BaSrZrTiO6 (Pmmm)
functional: HSEsol
theoretical Eg: 3.67 eV

Pb3Sn2S5 (C2/m), (010)-oriented surface, t_film = 4.2 Å
functional: PBE
theoretical Eg: 1.60 eV